Calculated properties

Task: estimate the MACE-MPA-0 (machine-learned potential) result for SrIrO4 [C2/c].
Answer: modulus of rigidity (Hill average) 21.13 GPa, Young's modulus (Voigt–Reuss–Hill average) 56.62 GPa, Poisson's ratio (Voigt–Reuss–Hill average) 0.340, longitudinal sound velocity vl (polycrystalline) 3.752 km s⁻¹, transverse elastic wave velocity in the polycrystal 1.847 km s⁻¹ and θD^el 248.4 K

Q: What does MACE-MPA-0+D3(BJ) (machine-learned potential) give for rhombohedral SnLa2PbO6 [R3, no. 146]?
A: The modulus of rigidity (Hill average) is 33.18 GPa, the Young's modulus (Voigt–Reuss–Hill average) is 87.06 GPa, the elastic stiffness constant C11 is 176.0 GPa, the elastic stiffness constant C12 is 92.02 GPa, the elastic stiffness constant C13 is 53.83 GPa and the elastic stiffness constant C33 is 65.05 GPa.